DFT results

formula  symmetry  theory  net spin moment [μB/atom]
Ga2Mo4Ti  No. 166  r²SCAN  0.0
Zn2Sr3O5  No. 63  r²SCAN  0.0
Ge2SiP4  No. 82  r2SCAN+rVV10  0.0
AlGaPtO5  No. 186  r²SCAN  0.0
AlGa2Fe  No. 65  r²SCAN  0.0
Cu5Co3  No. 166  r²SCAN  0.2
GaFe2Ge  No. 123  r²SCAN  0.0
PtIrMn2  No. 123  r²SCAN  0.0